First-principles data

When a Zn atom (neighbours O at 1.98, 2.02, 2.02 and 2.49 Å; H at 1.71 Å; nearest metal Zn at 3.12 Å; 1.71 Å from the defect) at interstitial H (charge -1; as H on metal; nearest metals Zn at 1.7 Å, In at 1.9 Å, In at 2.8 Å, Zn at 2.8 Å and Zn at 2.9 Å) in amorphous In-Zn oxide (In:Zn = 1:5) is calculated with r2SCAN (remark: such values missed their lab check; a learned potential made the glass; usually not the lowest form at this charge), the ⁶⁷Zn quadrupolar coupling constant C_Q is 16.1 MHz and the asymmetry η_Q of the quadrupole coupling tensor is 0.40.
We ran LAK on r²SCAN geometries on a Zn atom (bonded to 3 O and 1 H; to 4 O without the defect; 1.68 Å from the defect) at an O vacancy holding one H (charge +1; as H on metal; the missing O was bonded to 1 Ga and 2 Zn; nearest metals Zn at 1.7 Å, Zn at 1.9 Å, Ga at 2.4 Å, Zn at 2.8 Å and Zn at 2.8 Å) in a-Ga-Zn-O (cation ratio Ga:Zn = 1:5) (remark: such values missed their lab check; a learned potential made the glass) and found that its ⁶⁷Zn quadrupolar coupling constant C_Q is 22.6 MHz.
When a Zn atom (bonded to 4 O; 2.37 Å from the defect) at interstitial H (charge +1; as a hydroxyl; nearest metals Zn at 2.4 Å, Zn at 2.4 Å, Zn at 2.5 Å, Zn at 2.6 Å and In at 2.8 Å) in a-In-Zn-O (cation ratio In:Zn = 1:2) is calculated with r2SCAN (remark: such values missed their lab check; a learned potential made the glass; the sign means little, as η is near 1), the ⁶⁷Zn quadrupolar coupling constant C_Q is -18.3 MHz and the asymmetry η_Q of the quadrupole coupling tensor is 0.93.
We ran LAK on r²SCAN geometries on a Zn atom (bonded to 4 O; 3.73 Å from the defect) (the lower in coupling of 2 such) at an O vacancy (charge 0; the missing O was bonded to 1 In, 1 Ga and 2 Zn; nearest metals Zn at 1.6 Å, Zn at 1.7 Å, In at 2.2 Å, Ga at 2.4 Å and Zn at 2.8 Å) in amorphous indium gallium zinc oxide with an atomic ratio of In:Ga:Zn = 1:3:6 (remark: such values missed their lab check; a learned potential made the glass) and found that its ⁶⁷Zn quadrupolar coupling constant C_Q is 20.4 MHz.
We ran r2SCAN on a Zn atom (bonded to 5 O at 1.93 to 2.22 Å) in a-In-Zn-O (cation ratio In:Zn = 1:3) (melt-quench model no. 5, without defects) (remark: such values missed their lab check; a learned potential made the glass) and found that its ⁶⁷Zn quadrupolar coupling constant C_Q is 15.8 MHz and its asymmetry η_Q of the quadrupole coupling tensor is 0.50.
We ran r2SCAN on a Zn atom (bonded to 4 O at 1.90 to 2.08 Å) in amorphous indium gallium zinc oxide with an atomic ratio of In:Ga:Zn = 2:1:3 (melt-quench model no. 3, without defects) (remark: such values missed their lab check; a learned potential made the glass; the sign means little, as η is near 1) and found that its ⁶⁷Zn quadrupolar coupling constant C_Q is 17.3 MHz and its asymmetry η_Q of the quadrupole coupling tensor is 0.97.
When a Zn atom (bonded to 4 O; 3.92 Å from the defect) at an O vacancy (charge +2; the missing O was bonded to 1 Ga and 3 Zn; nearest metals Ga at 2.1 Å, Zn at 2.2 Å, Zn at 2.3 Å, Zn at 2.4 Å and Zn at 3.7 Å) in amorphous Ga-Zn oxide (Ga:Zn = 1:1) is calculated with LAK on r²SCAN geometries (remark: such values missed their lab check; a learned potential made the glass), the ⁶⁷Zn quadrupolar coupling constant C_Q is -10.4 MHz.
When a Zn atom (bonded to 4 O; to 5 O without the defect; 2.26 Å from the defect) at an O vacancy (charge 0; the missing O was bonded to 1 Ga and 3 Zn; nearest metals Ga at 1.4 Å, Zn at 1.6 Å, Zn at 2.2 Å, Zn at 2.3 Å and Zn at 3.2 Å) in amorphous Ga-Zn oxide (Ga:Zn = 1:2) is calculated with HSE06 on r²SCAN geometries (remark: such values missed their lab check; a learned potential made the glass), the ⁶⁷Zn quadrupolar coupling constant C_Q is 15.4 MHz.